First-principles data

## ordered PbS0.2Se0.4Te0.4 [C2/m]
GGA-PBEsol results
remark: doubtful: it relaxed to a cell whose proportions differ from the given one's by over 8%; without LO-TO splitting
highest phonon wavenumber at q = 0 (without LO–TO splitting): 194 cm-1

## GeP, Si_P in a sheet, 1 of 24 replaced
PET-MAD-S 1.6 (machine-learned potential) results
substitution energy: 1.19 eV

## CuIn2Sb2 [P2_1/c], (001) surface, 11.2 Å thick layer
r2SCAN meta-GGA results
electronic density of states near the Fermi level (within about 0.2 eV): 0.340 states/eV per atom

## Fr2LuAgBr6 [I4/mmm], I substituting for Br, 1 in 18
GGA-PBEsol results
substitution energy: 0.55 eV

## antiperovskite La3InO, Cd_In, 1 of 8 replaced
r2SCAN+SOC results
electronic density of states near the Fermi level (within about 0.4 eV): 0.641 states/eV per atom

## Co2Hf3Ge4 [C2/m], (010) surface, 7.9 Å film
HSEsol results
electronic density of states near the Fermi level (within about 0.2 eV): 0.288 states/eV per atom
spin polarisation in the vicinity of the Fermi level: -3.58 %
highest spin moment of any atom: 1.754 Bohr magnetons

## Mo4S7Te [P3m1], In substituting for Mo (site 4 of 4), 1 in 12
r2SCAN+D3(BJ) results
lattice parameter a: 3.214 Å
cell parameter along the c axis: 25.48 Å
average distance from the dopant site to its 6 nearest neighbors: 2.823 Å
change in average atomic volume: 1.592 %

## PtPdNi2 [P4/mmm], neutral Ni vacancy, 32-atom cell
GGA-PBEsol results
remark: doubtful
net magnetic moment of the simulation cell (spin only): 16.1 Bohr magnetons

## Hf2Zr3N4 [P-3m1], neutral Zr vacancy (3-fold site), 36-atom cell
HSE06 hybrid DFT results
electronic density of states near the Fermi level (within about 0.4 eV): 0.334 states/eV per atom

## ScAgSe2 [P-3m1]
r2SCAN meta-GGA results
K_0: 69 GPa

## ordered Y2AgIn0.5Ga0.5 [R-3m], Va_Y (q = 0) (14-fold site), periodic cell with 32 atoms
HSE12s results
electronic density of states near the Fermi level (within about 0.4 eV): 0.471 states/eV per atom

## ZrMn2B2 [I4/mmm]
HISS results
net magnetization: 1.38 Bohr magnetons per atom